{"formula": "tetragonal Ti₂FePdSb₂", "sg": "No. 122", "case": "P = 5 GPa", "xc": "hybrid DFT (HSE06)", "calculated energy band gap [eV]": 1.19}
{"formula": "tetragonal In₆GaBi", "sg": "No. 123", "case": "(100)-plane biaxial strain: -1.5%", "xc": "optPBE-vdW", "calculated energy band gap [eV]": 0.00}
{"formula": "rhombohedral Cd₇HgS₇Se", "sg": "No. 160", "xc": "PBEsol+D3", "calculated energy band gap [eV]": 0.29}
{"formula": "orthorhombic Co₂₁NiPt₂", "sg": "No. 71", "case": "P = 1.5 GPa", "xc": "DFT (PBEsol)", "calculated energy band gap [eV]": 0.00}
{"formula": "trigonal PdAu₃Sn₆", "sg": "No. 156", "case": "(0001)-plane biaxial strain: -1.6%", "xc": "DFT (r2SCAN)", "calculated energy band gap [eV]": 0.00}
{"formula": "triclinic C₂₆H₂₆Br₂N₂S₃", "sg": "No. 2", "xc": "DSH", "calculated energy band gap [eV]": 2.06}
{"formula": "rhombohedral BaRa₂In₃Si₃H₃", "sg": "No. 146", "xc": "revPBE0", "calculated energy band gap [eV]": 1.68}
{"formula": "α-arsenic", "case": "(0001)-plane biaxial strain: -2.4%", "xc": "B3PW91", "calculated energy band gap [eV]": 0.00, "measured": "unstrained As (grey amorphous): band gap 1.2 eV (300 K)"}